DFT results

scalar-relativistic MP2 run on an isolated pair of neutral Cu and Ba atoms, lowest electronic state found, relative to the separate atoms (remark: not checked against measurements) finished: interaction energy (0.45 Å apart) = 3203.3 eV, interaction energy (0.5 Å apart) = 2292.0 eV, interaction energy (0.6 Å apart) = 1266.5 eV, interaction energy (0.7 Å apart) = 744.2 eV, interaction energy (0.8 Å apart) = 443.9 eV, interaction energy (0.9 Å apart) = 265.0 eV
ωB97M-V without VV10//ωB97X-D3(BJ) run on gaseous ZrCl2(OMe), name: dichloro(methoxo)zirconium (remark: not checked against measurements) finished: mean static electronic polarizability = 13.7 Å³
DFT (PBEsol) run on H/Si(100)-(2×1) at 1 ML coverage (one H on each dimerized Si), band of the Si-N stretch of N bonded to two C and Si (mixed with the motion of the slab's own bonds; one mode per cell) at the reacting site after the step Si-H* + Hf(NEtMe)4 → Si-NEtMe* + HfH(NEtMe)3, 1.2 nm² cell (remark: not checked against measurements; the product may have lower forms) finished: infrared intensity (per cell, field normal to the surface) = 8.0 km/mol
rev-vdW-DF2 run on reaction NiCp(NO)* + H* → Ni(NO)* + CpH* on Al/Ni-terminated NiAl(110) (remark: this method puts whole depositions too far uphill) finished: reaction energy (each species adsorbed separately) = 1.42 eV
r2SCAN meta-GGA run on Ga dangling bond (backed by three N) with Ge in place of the Ga near the interface of SiO2 on the polar faces of GaN, 0.7 Å into the GaN from interface 1, the Ga face, (0001), of GaN against SiO2 (remark: one site in one model; the same calculation in HSE06 missed its lab check) finished: transition level above valence band of GaN (+2/+1) = 0.52 eV, transition level above valence band of GaN (+1/0) = 1.29 eV
r2SCAN+rVV10//rev-vdW-DF2 run on H-transfer step from adsorbed CHCHCHCHC to the Co(0001) surface, CHCHCHCHC* → CHCHCCHC* + H* (remark: not checked against measurements; its magnetic state may differ from rev-vdW-DF2's) finished: reaction energy (each species adsorbed separately) = 0.12 eV
transition-state theory on CCSD(T)//PBE0-D3(BJ) run on gas-phase reaction Ge(nPr)4 → GeH(nPr)3 + propene (remark: not checked against measurements) finished: log10 of the high-pressure rate constant in s⁻¹ (200 °C) = -27.0, log10 of the high-pressure rate constant in s⁻¹ (300 °C) = -19.8, log10 of the high-pressure rate constant in s⁻¹ (400 °C) = -14.8
DD-PBE0 on HSE06 geometries run on anatase (titanium dioxide), point defect N_O, charge 0, spin 1/2, about C2v symmetry, nucleus: O with 3 Ti at 1.91 to 1.97 Å, 3.83 Å from the atom with the most spin, mean of 2 alike (remark: this charge is never the stable one) finished: isotropic ¹⁷O hyperfine coupling a = 1.74 MHz, axial ¹⁷O hyperfine coupling b (A∥ = a + 2b) = 0.27 MHz, quadrupole coupling eQVzz/h of ¹⁷O = -0.92 MHz, net spin on the atom (in its Voronoi cell) = 0.000 electrons
r2SCAN ΔSCF run on amorphous InGaZnO4 of low density (4.75 g/cm³), Ga atom (neighbours O at 1.80, 1.86 and 1.97 Å; H at 1.56 Å; nearest metal Zn at 2.78 Å; 1.56 Å from the defect) at interstitial H (charge -1; as H on metal; nearest metals Ga at 1.6 Å, Zn at 2.4 Å, Ga at 3.3 Å, Zn at 3.4 Å and Zn at 3.5 Å) (remark: not checked against measurements; a learned potential made the glass; usually not the lowest form at this charge; without the cell's charged background, about 0.2 eV higher per unit of positive charge) finished: core-level Ga 2p binding-energy shift (relative to its element's mean in the defect-free film) = -0.43 eV
HSE06 hybrid DFT run on ZrO2:Ni (Pca2₁, 3.12% cation-site substitution, 1.56% of O sites vacant for charge balance), stress-free, one quasi-random Zr31NiO63 cell finished: mean static permittivity (at fixed strain) = 24.4, static permittivity along the long axis a (at fixed strain) = 20.6, static permittivity along b (at fixed strain) = 25.9, static permittivity along the polar axis c (at fixed strain) = 26.5
r2SCAN+rVV10 run on wurtzite-structure AlN containing 8.33 at.% magnesium and 8.33 at.% zirconium relative to total cations, stress-free, one quasi-random Al40Mg4Zr4N48 cell, uniform polarization reversal through the layered hexagonal structure (remark: not checked against measurements) finished: switching barrier = 153.5 meV per formula unit, energy of the reversed state relative to the start, with the dopants left in place = 3.2 meV per formula unit, spontaneous polarization (half the charge switched along c) = 123.5 μC/cm²
DD-RSH-CAM run on AlN (aluminum nitride), point defect Zn_i (remark: a lower state may be missing; this method missed its lab check) finished: transition level above valence band (+2/0) = 4.74 eV, transition level below conduction band (+2/0) = 1.66 eV, transition level above valence band (0/-1) = 6.27 eV, transition level below conduction band (0/-1) = 0.13 eV